Calculated properties

ωB97M-V//ωB97X-D3(BJ) run on gaseous Zr(tBu)(OMe)2, name: (tert-butyl)dimethoxozirconium (remark: not checked against measurements) finished: adiabatic ionization potential = 5.40 eV
ωB97M-V//ωB97X-D3(BJ) run on gaseous Hf(vinyl)(NMe2)2, name: bis(dimethylamido)(vinyl)hafnium (remark: not checked against measurements) finished: adiabatic ionization potential = 5.39 eV
ωB97M-V//ωB97X-D3(BJ) run on gaseous BMe(NC4H8), name: methyl(pyrrolidino)boron (remark: not checked against measurements) finished: adiabatic ionization potential = 5.35 eV
CCSD(T)//ωB97X-D3(BJ) run on gaseous AlCl(NMe2)2, name: chlorobis(dimethylamido)aluminium (remark: not checked against measurements) finished: adiabatic ionization potential = 8.01 eV, adiabatic electron affinity Eea = 0.22 eV, anion vertical electron detachment energy (VEDE) = 1.45 eV
CCSD(T)//ωB97X-D3(BJ) run on gaseous [MgBr2]2, name: magnesium dibromide dimer (remark: not checked against measurements) finished: adiabatic ionization potential = 9.80 eV, vertical first electron affinity = 0.71 eV, adiabatic EA with rearrangement of the anion = 1.83 eV, vertical electron detachment energy of the rearranged anion = 2.76 eV
CCSD(T)//ωB97X-D3(BJ) run on gaseous SeH(NHtBu), name: (tert-butylamido)hydridoselenium (remark: not checked against measurements; the ion is at best metastable) finished: adiabatic ionization potential = 7.78 eV
CCSD(T)//ωB97X-D3(BJ) run on gaseous TiCl4(PH3), name: tetrachloro(phosphine)titanium (remark: not checked against measurements; DFT may falsely share the charge between the ion's pieces) finished: adiabatic ionization energy (cation is a weakly bound complex of fragments) = 9.39 eV
ωB97M-V//ωB97X-D3(BJ) run on gaseous WCl4(py), name: tetrachloro(pyridine)tungsten (remark: not checked against measurements) finished: adiabatic ionization potential = 7.44 eV
ωB97M-V//ωB97X-D3(BJ) run on gaseous NbO(OH)(OiPr), name: hydroxo(isopropoxo)oxoniobium (remark: not checked against measurements) finished: adiabatic ionization potential = 7.25 eV
ωB97M-V//ωB97X-D3(BJ) run on gaseous GeCl2(NMe2), name: dichloro(dimethylamido)germanium (remark: not checked against measurements; the ion is at best metastable) finished: adiabatic ionization potential = 7.37 eV
CCSD(T)//ωB97X-D3(BJ) run on gaseous PtF5, name: platinum pentafluoride (remark: not checked against measurements) finished: adiabatic ionization potential = 13.17 eV, vertical first electron affinity = 5.61 eV, adiabatic electron affinity Eea = 5.89 eV, anion vertical electron detachment energy (VEDE) = 6.14 eV
B2GP-PLYP-D3(BJ)//ωB97X-D3(BJ) run on gaseous TeCl(NHtBu), name: (tert-butylamido)chlorotellurium (remark: not checked against measurements; the ion is at best metastable) finished: adiabatic ionization potential = 7.75 eV
ωB97M-V//ωB97X-D3(BJ) run on gaseous GaMe2(py), name: dimethyl(pyridine)gallium (remark: not checked against measurements) finished: adiabatic ionization potential = 4.72 eV
PBE0-D3(BJ)//ωB97X-D3(BJ) run on gaseous Te(NEt2)(OH), name: (diethylamido)(hydroxo)tellurium (remark: not checked against measurements; the ion is at best metastable) finished: adiabatic ionization potential = 7.18 eV
ωB97M-V//ωB97X-D3(BJ) run on gaseous Cr(CO)(NO), name: carbonyl(nitrosyl)chromium (remark: not checked against measurements; spin-contaminated) finished: adiabatic ionization potential = 6.97 eV
ωB97M-V//ωB97X-D3(BJ) run on gaseous Mn(hfac), name: (hexafluoroacetylacetonato)manganese (remark: not checked against measurements) finished: adiabatic ionization potential = 6.99 eV
ωB97M-V//ωB97X-D3(BJ) run on gaseous Ta(OH)(OtBu)2, name: bis(tert-butoxo)(hydroxo)tantalum (remark: not checked against measurements) finished: adiabatic ionization potential = 5.66 eV
ωB97M-V//ωB97X-D3(BJ) run on gaseous Hf(SiH3)(NMe2)2, name: bis(dimethylamido)(silyl)hafnium (remark: not checked against measurements) finished: adiabatic ionization potential = 5.70 eV
PBE0-D3(BJ)//ωB97X-D3(BJ) run on gaseous TeH(NMe2), name: (dimethylamido)hydridotellurium (remark: not checked against measurements; the ion is at best metastable) finished: adiabatic ionization potential = 7.37 eV